Computed values

crystal	system	theory	remark	polar cation–anion offset (out of plane, cation plane no. 7) [Å]	polar cation–anion offset (out of plane, cation plane no. 8) [Å]
w-Al0.67Sc0.33N(0001) capacitor (Pt(111) electrodes, shorted, V = 0)	8 cation planes thick, ordered alloy with zigzag chains of the rarer cation, fcc Pt strained to fit the film, abrupt single-domain model, with 1/3 N added for each outermost cation at its top interface, polarized toward the top interface, planes counted from the interface that the polarization points away from	r2SCAN+rVV10	not checked against measurements	0.50	0.55